DFT results

We ran r2SCAN on Al2PdSe3 (Cc) and found that its G is 17 GPa and its E-modulus is 46 GPa.
We ran derived from the study of a defect (r2SCAN, against HSE06's band edges), and from the study of self-trapping (r2SCAN, with the carrier's self-interaction removed) on Sn3Zr3MgO13 (P63) and found that its energy change on substituting a proton for a hole is -1.92 eV.
When Ag4Pt5B (P31m) is calculated with r2SCAN, the G is 55 GPa and the E-modulus is 151 GPa.
We ran r2SCAN on Re2Ta3Mg2Na (P4/mmm) and found that its V/N is 19.6 Å^3/atom.
We ran r2SCAN+rVV10 on hexagonal CdCsCl3 (P63/mmc) and found that its net magnetization is 0.00 μB per atom.
When Cs2Ba2SrO4 (P-3m1) is calculated with G₀W₀@r2SCAN, the calculated Eg,dir − Eg (G0W0, no excitonic effects) is 0.19 eV.
When Zr7Mg2C3N6 (P-31m) is calculated with PBEsol, the net magnetization is 0.00 μB per atom.
We ran r2SCAN+rVV10 on the (103) surface of Ru2ZnSn (P4/mmm) and found that its specific surface energy is 1.96 J/m².